First-principles data

## glassy InGaZnO4, O atom (of a hydroxyl; neighbours Zn at 2.08 Å (which has 4 O), Ga at 2.13 Å (5 O), In at 2.18 Å (5 O); H at 0.974 Å; 0.97 Å from the defect) at interstitial H (charge +1; as a hydroxyl; nearest metals Zn at 2.5 Å, Ga at 2.5 Å, In at 2.6 Å, In at 3.4 Å and In at 3.4 Å)
r²SCAN with a full core hole results
remark: such values missed their lab check; a learned potential made the glass
O K-edge onset energy relative to that of the same atom in the defect-free cell: 2.21 eV
O K-edge absorption centroid shift relative to the same atom without the defect: 0.40 eV

## amorphous In-Ga-Zn-O (In:Ga:Zn = 3:1:2), O atom (neighbours Zn at 1.99 Å (which has 4 O), In at 2.14 Å (5 O), In at 2.30 Å (5 O), In at 2.39 Å (4 O); 2.97 Å from the defect) at an O vacancy (charge 0; the missing O was bonded to 3 In and 1 Zn; nearest metals Zn at 1.5 Å, In at 2.0 Å, In at 2.4 Å, In at 2.7 Å and In at 3.4 Å)
LAK with a full core hole on r²SCAN geometries results
remark: such values missed their lab check; a learned potential made the glass; includes a lasting rearrangement of the glass
O K-edge onset energy relative to that of the same atom in the defect-free cell: -0.21 eV
O K-edge absorption centroid shift relative to the same atom without the defect: -0.30 eV

## amorphous In-Ga-Zn-O (In:Ga:Zn = 5:1:6), O atom (of a hydroxyl; neighbours In at 2.15 Å (which has 5 O), In at 2.20 Å (6 O), Zn at 2.27 Å (5 O); H at 0.973 Å; 0.97 Å from the defect) at interstitial H (charge +1; as a hydroxyl; nearest metals Zn at 2.3 Å, In at 2.4 Å, In at 2.5 Å, Zn at 2.6 Å and In at 3.0 Å)
r²SCAN with half a core hole results
remark: such values missed their lab check; a learned potential made the glass
O K-edge onset energy relative to that of the same atom in the defect-free cell: 2.30 eV
O K-edge absorption centroid shift relative to the same atom without the defect: 1.32 eV

## amorphous In-Ga-Zn-O (In:Ga:Zn = 1:3:2), O atom (neighbours Ga at 1.85 Å (which has 4 O), Ga at 1.94 Å (4 O), Ga at 1.98 Å (4 O); 2.43 Å from the defect) at an O vacancy (charge +2; the missing O was bonded to 2 In and 1 Ga; nearest metals Ga at 2.0 Å, Ga at 2.4 Å, In at 2.4 Å, In at 3.0 Å and Ga at 3.0 Å)
r²SCAN with half a core hole results
remark: such values missed their lab check; a learned potential made the glass; includes a lasting rearrangement of the glass
O K-edge onset energy relative to that of the same atom in the defect-free cell: 0.12 eV
O K-edge absorption centroid shift relative to the same atom without the defect: -0.49 eV